Formula & Space group & Case & Functional & Result \\
\hline
orthorhombic Zr$_{2}$MgIn & Cmmm & - & MS0 & volume 22 Å³ per atom \\
orthorhombic zinc silicon nitride & - & +3.6% shear strain between [001] and [100] & DFT-HSE06 & theoretical band gap 4.8 eV \\
rhombohedral Ta$_{2}$CoAl$_{3}$ & R$\bar{3}$m & +0.5% uniaxial strain along [11-20] & DFT-HSE06 & density of states within about 0.2 eV of the Fermi level 0.549 states/eV per atom; energy relative to the unstrained cell 0.264 meV/atom; uniaxial stress, positive in tension 1.180 GPa \\
tetragonal In$_{3}$BP$_{4}$ & P$\bar{4}$m2 & - & DFT-r2SCAN & theoretical band gap 0.5 eV \\
cubic Ta$_{3}$Ir & Pm$\bar{3}$n & on the lattice of Mo3Ir & WC & density of states within about 0.2 eV of the Fermi level 0.465 states/eV per atom \\
orthorhombic Hf$_{2}$AlSiGe & Imm2 & - & DFT-r2SCAN & volume 17 Å³ per atom \\
trigonal SrAl$_{2}$C$_{2}$ & P$\bar{3}$m1 & +1% biaxial strain in the (0001) plane & DFT-r2SCAN & lattice constant a 3.554 Å; lattice constant c 6.564 Å; density 3.830 g/cm³; mean distance to the nearest neighbour 2.255 Å; shortest distance from C to its first shell of neighbours 2.106 Å; longest distance from C to its first shell of neighbours 2.128 Å \\
cubic Zn$_{6}$GeO$_{8}$ & Fm$\bar{3}$m & - & MVS & mean electron mass 0.26 electron masses \\